| formula | space group | theory | result |
|---|---|---|---|
| CrCo₃O₈ | Cc | r2SCAN+U | calculated direct gap Eg^dir 0.50 eV |
| CoPbKBr₅ | C2/c | DFT-HSE06 | calculated direct gap Eg^dir 3.43 eV; calculated energy gap including spin-orbit interaction 3.25 eV |